At the PBEsol level, the step along [1-11] on the (110) surface of Mo [Im-3m] (unreconstructed, one layer high, from the vicinal (5 4 -1) surface with terraces 11.5 Å wide) shows a decrease in step formation energy per step period upon structural relaxation of 172 meV, an additional missing neighbours per period along the step compared with the terraces (within 3.25 Å) of 2, a repeat distance along the step of 2.71 Å and a height of the surface step of 2.21 Å.

At the PBE0-D3(BJ)//ωB97X-D3(BJ) level, the gas-phase dissociative electron attachment e⁻ + SnH3(NiPr2) → SnH2(NiPr2) + H⁻ (remark: not checked against measurements) shows a 0 K thermochemical threshold energy of 2.25 eV.

At the LC-ωPBE-D3(BJ)/SMD//B3LYP-D4 level, the scission of the Si-N bond of Si(OH)3-NH2 (a Si3N4 model cluster) by OH⁻ in aqueous solution (no further explicit waters, etchant at 1 mol/L, associative path) (remark: this method missed its lab check; with so few waters the separated reactants lie too high, so the etchant seems too reactive; ωB97M-V's Si-N barriers are far below those from measured etch rates) shows a Gibbs free energy barrier at 25 °C (largest rise from the reactants or any preceding minimum) of 87.9 kJ/mol and a log10 k (Eyring, per bond, k in s⁻¹, 25 °C, 1 M etchant) of -2.6.

According to r2SCAN, an O atom (bonded to 2 In and 2 Zn; 2.89 Å from the defect) at interstitial H (charge -1; as a hydroxyl; nearest metals Zn at 2.4 Å, Zn at 2.5 Å, In at 2.7 Å, Zn at 2.9 Å and Zn at 3.3 Å) in amorphous indium gallium zinc oxide with an atomic ratio of In:Ga:Zn = 5:1:6 (remark: such values missed their lab check; a learned potential made the glass; it may ionize in a larger cell; metals trap two of the electrons, and in HSE06 such forms are almost never as stable as charge +1; the sign means little, as η is near 1) has a nuclear quadrupole coupling constant C_Q of ¹⁷O of -1.85 MHz and a η_Q of 0.98.

At the scalar-relativistic Hartree-Fock level, an isolated neutral Se–Tl atom pair (lowest electronic state found, head-on collision, vs. center-of-mass energy) (remark: not checked against measurements; lacks spin-orbit coupling, which matters here) shows a distance of closest approach at 1 eV of 2.034 Å, a distance of closest approach at 3 eV of 1.917 Å, a distance of closest approach at 10 eV of 1.710 Å, a distance of closest approach at 30 eV of 1.471 Å and a distance of closest approach at 100 eV of 1.191 Å.

At the r2SCAN+rVV10 level, the reaction Al-N + HBr → Al-Br + H-N of one molecule with one Al-N bond in AlN in non-crystalline form (at one 1.84 Å bond selected for low transition-state and product energies, attacked Al coordinated by 4 N, leaving N by 3 Al, Al–N–Al angles of 104° and 120° to the breaking bond) (remark: this method missed its lab check on reaction energies; a learned potential made the glass; other bonds change too; the search is unsure in glasses with a metal; the molecule falls apart with no barrier; the attacked bond doesn't fully break) shows a ΔG_rxn (25 °C, each gas at 1 bar) of -0.13 eV, a ΔG_rxn (400 °C, each gas at 1 bar) of 0.51 eV and a ΔG_rxn (900 °C, each gas at 1 bar) of 1.35 eV.

According to ωB97M-V/C-PCM//B3LYP-D4 with no outer waters and a literature proton hydration energy, the loss of H⁺ from [TaCl2(OH)4]⁻ to give [TaOCl2(OH)3]²⁻ in aqueous solution (remark: the same calculation in ωB97M-V/SMD missed its lab check) has an acid dissociation exponent at 25 °C of 5.4.

According to a collision-limit estimate on ωB97M(2)//PBE0-D3(BJ), the gas-phase reaction SbMe2(SiH3) → SbMe2 + SiH3 (remark: not checked against measurements) has a log10 of an upper bound on the high-pressure rate constant in s⁻¹ at 200 °C of -9.3, a log10 of an upper bound on the high-pressure rate constant in s⁻¹ at 300 °C of -4.5 and a log10 of an upper bound on the high-pressure rate constant in s⁻¹ at 400 °C of -1.2.

At the r2SCAN+rVV10//PBE0-D3(BJ) level, the gas-phase reaction CH3CHNH → CH3CHN + H shows a reaction enthalpy Δ_rH at T = 298 K of 356.8 kJ/mol.

At the r2SCAN level, zinc blende Al0.67Sc0.33N with Hf on 12.5% of the cation sites and compensating vacancies on 4.17% of the cation sites (stress-free, one quasi-random Al24Sc16Hf6N48 cell) (remark: not checked against measurements) shows an a lattice parameter of 4.628 Å.

According to LAK on r2SCAN geometries, a Ga atom (neighbours O at 1.87, 1.89, 1.91, 1.95 and 1.96 Å; nearest metal Ga at 2.89 Å; 2.53 Å from the defect) at interstitial H (charge 0; as unbonded H; nearest metals Ga at 2.4 Å, Ga at 2.4 Å, Ga at 2.5 Å, Ga at 2.7 Å and Ga at 3.0 Å) in am-Ga2O3 (remark: a learned potential made the glass; this form is never the stable one in HSE06) has a s-projected atomic spin population (PAW sphere) of -0.002 electrons, a spin-up minus spin-down p occupancy of the atom's PAW sphere of -0.003 electrons and a d spin density integrated over the atom's PAW sphere of 0.000 electrons.

According to RPBE//r2SCAN+rVV10, the reaction SiH3CH3(g) + H* → SiH2CH3* + H2(g) (exchange with a surface group; the two bonds swap partners) at a surface Ge atom next to Ge on H-terminated Si(001)-(2×1) (simulation cell of area 2.36 nm²) (remark: not checked against measurements) has a reactant E_ad (negative for exothermic adsorption) of 0.20 eV, a final-state energy with the by-product desorbed, referenced to the isolated reactants of -0.06 eV, a pre-desorption reaction energy E_rxn (vs. separated reactants) of -0.06 eV and a gaseous product desorption energy of 0.01 eV.

At the r2SCAN with HSE06 band edges level, a Cu(i) center in cubic Sc2O3 (remark: a lower state may be missing; such peaks were too low in GaN) shows a peak emission energy E_em for electron capture at charge +2 (if radiative) of 2.85 eV.

According to r2SCAN, H at an interstitial site in amorphous In-Zn oxide (In:Zn = 1:1 at. ratio) (charge -1, hydroxyl O bonded to Zn at 2.04, 2.12 and 2.21 Å, next O at 2.4 Å from H) (remark: a learned potential made the glass; this method's wavenumbers just missed their lab check) has a ν_O-H (harmonic) of 3645 1/cm, a d_O-H of 0.971 Å and a Bader charge of H of 0.58 e.

At the harmonic transition-state theory on r2SCAN+rVV10//rev-vdW-DF2 level, cleavage of hydrogen from surface-bound CH3O, with HCHO and H both staying adsorbed, on NiSi2(111) terminated by silicon (remark: the same calculation in rev-vdW-DF2 missed its lab check on barriers; the barrier may be too low, as DFT didn't follow the whole path) shows a log₁₀ of the forward rate constant k_f (s⁻¹) at 200 °C of -6.1, a log₁₀ of the forward rate constant k_f (s⁻¹) at 300 °C of -2.9, a log₁₀ of the forward rate constant k_f (s⁻¹) at 400 °C of -0.6 and a 300 °C reverse rate constant per site at unit coverages, log10(k/s⁻¹) of 3.6.

According to DD-PBE0, interstitial H in a non-crystalline In-Ga-Zn mixed oxide (In:Ga:Zn = 1:3:2 by moles of metal) (mean of the values at the individual sites) (remark: a learned potential made the glass; not checked against measurements; some of its traps are shallow in r2SCAN, and may ionise in a larger cell) has a (+/-) CTL below the CBM of 0.05 eV and a trap depth below E_C of the (+1/-1) level, after any downhill migration hop in each charge state of 0.04 eV.

According to a collision-limit estimate on PBE0-D3(BJ), the gas-phase reaction Bi(iBu)Cl2 → BiCl2 + iBu (remark: not checked against measurements) has a log10 of an upper bound on the high-pressure rate constant in s⁻¹ at 200 °C of -2.4, a log10 of an upper bound on the high-pressure rate constant in s⁻¹ at 300 °C of 1.5 and a log10 of an upper bound on the high-pressure rate constant in s⁻¹ at 400 °C of 4.3.

According to B2GP-PLYP-D3(BJ)//ωB97X-D3(BJ), the gas-phase dissociative electron attachment e⁻ + Ru(EtCp) → Ru⁻ + EtCp (remark: not checked against measurements; an atom's spin-orbit lowering may be too small) has a 0 K thermochemical threshold energy of 2.58 eV.

According to B2GP-PLYP-D3(BJ)//ωB97X-D3(BJ), dissociative electron attachment to gas-phase Ge(SiH3)2 producing Ge(SiH3)⁻ and SiH3 (remark: not checked against measurements) has a 0 K thermochemical threshold energy of 0.92 eV.

According to HSE06 on r2SCAN geometries, an In atom (bonded to 5 O; to 6 O without the defect; 2.66 Å from the defect) at an O vacancy holding one H (charge -1; as H on metal; the missing O was bonded to 3 In and 1 Ga; nearest metals Ga at 2.0 Å, Ga at 2.2 Å, In at 2.3 Å, In at 2.3 Å and In at 2.9 Å) in am-InGaZnO4 (remark: such values missed their lab check, which had only other elements; a learned potential made the glass; metals trap two of the electrons, and in HSE06 such forms are almost never as stable as charge +1; includes a lasting rearrangement of the glass) has a C_Q(¹¹⁵In) of 261 MHz.

According to DD-PBE0 on r2SCAN geometries, lithium interstitial in amorphous InGaZnO4 (+1 charge state, Fermi level at the middle of the gap, averaged over supercells using the most stable site in each) (remark: not checked against measurements; a learned potential made the glass) has a formation energy with μ_Li set to the energy of an isolated Li atom of -5.25 eV.

According to LAK on r2SCAN geometries, an O atom (bonded to 3 Ga; 2.79 Å from the defect) at interstitial H (charge -1; as H on metal; nearest metals Ga at 1.6 Å, Ga at 2.6 Å, Ga at 3.1 Å, Ga at 3.2 Å and Ga at 3.3 Å) in amorphous In-Ga oxide (In:Ga = 1:5) (remark: such values missed their lab check; a learned potential made the glass; usually not the lowest form at this charge) has a nuclear quadrupole coupling constant C_Q of ¹⁷O of 4.97 MHz.

At the transition-state theory on optB88-vdW//r2SCAN+rVV10 level, dicarbonyl(cyclopentadienyl)(ethyl)ruthenium adsorbed on a full inhibitor layer of butanethiol (bound by BuSH → C4H9S* + ½ H2; 5.7 per nm²), less one molecule per cell, on bare Ru(0001) (1.57 nm² cell, gas at 10 Pa) (remark: not checked against measurements; with estimated vibrations) shows a log10 of the equilibrium site occupancy (fraction of sites) by the intact molecule at 250 °C, neglecting reactions of -7.1.

At the PBE0-D3(BJ) level, the gas-phase reaction MoO(NEtMe)4 → MoO(NEtMe)3 + NEtMe shows a length of the Mo-N bond to the dissociating ligand before dissociation of 2.019 Å, a total Wiberg-Mayer bond index to the leaving ligand of 0.80, a relaxed force constant of the cleaved bond, before cleavage of 268 N/m, a Σq_Bader over the atoms of the leaving ligand, reactant state of -0.42 e and a ΔE_elec for dissociation into unrelaxed fragments of 267 kJ/mol.

According to HSE06 ΔSCF on r2SCAN+rVV10 geometries, a Hf atom (in C6H18HfN3; bonded to 3 N, and to 2 O of the surface) of the adsorbed product of the step O-H* + Hf(NMe2)4 → O-Hf(NMe2)3* + HNMe2 on hydroxylated monoclinic ZrO2(-111), with 4.5 bridging OH per nm² (coverage 0.75 per nm²) (remark: not checked against measurements; the product may have lower forms; less sure for a transition metal in a compound) has a BE(Hf 4f7/2) − BE(Hf 4f7/2, Hf bonded to 4 N in gaseous Hf(NMe2)4) of -0.11 eV.

According to r2SCAN+rVV10, the reaction Zr(HCOO)3* + F* + HCOOH(g) → Zr(HCOO)4* + HF(g) at a top Zr atom (originally bonded to 6 F) on (100) surface of β-ZrF4 (cell area 1.54 nm²) (remark: not checked against measurements; a state may be metastable) has a ligand-uptake reaction energy of 0.59 eV.

According to HSE06 on r2SCAN+rVV10 geometries, polar orthorhombic (space group No. 29) Hf0.5Zr0.5O2 co-substituted with Ga (3.12% of cation sites) and Sc (3.12% of cation sites) plus compensating O-site vacancies (1.56% of O sites) (zero stress, single Hf15Zr15GaScO63 SQS, homogeneous polarization switching via Pbcm, O ions crossing the cation planes) has a computed energy band gap (at the transition state) of 4.93 eV.

At the CCSD(T)//ωB97X-D3(BJ) level, the reaction ReH(g) → Re(g) + H(g) (remark: not checked against measurements) shows a BDE(0 K) of 2.01 eV.

According to G0W0 from r2SCAN + r2SCAN+rVV10 relaxation energies, Ge on B's site in h-BN [P63/mmc] (remark: the host's gap may be too narrow; not converged with the cell's size; not checked against measurements) has a (+/0) CTL above the VBM of 3.21 eV and a (0/-) CTL above the VBM of 3.50 eV.

At the ωB97X-D3(BJ) level, gaseous CrOF3 (name: trifluorooxochromium) shows a Cr-O internuclear distance of 1.515 Å, a shortest center-to-ligand Cr-F distance of 1.708 Å, a center-to-ligand d_max(Cr–F) of 1.715 Å, a smallest F–Cr–F valence angle of 103 deg, a largest ∠F–Cr–F of 112 deg and a narrowest F–Cr–O angle of 105 deg.

At the PBEsol level, Rh/Ti(0001) (single adatom) (remark: the same calculation in r2SCAN+rVV10 missed its lab check on metal adatoms; the program warned about an electronic state) shows an adatom binding energy relative to the free atom (negative = bound) of -7.659 eV.

At the r2SCAN with HSE06 band edges level, a Se(O) center in m-HfO2 (Wyckoff 4e, neighbour shell 3 × Hf + 1 × O, d_avg = 2.19 Å) (remark: an unsure finite-size correction; the host's gap may be too narrow) shows a (6+/4+) CTL above the VBM of 0.61 eV, a (6+/4+) CTL below the CBM of 5.07 eV, a (4+/2+) CTL above the VBM of 1.47 eV and a (4+/2+) CTL below the CBM of 4.21 eV.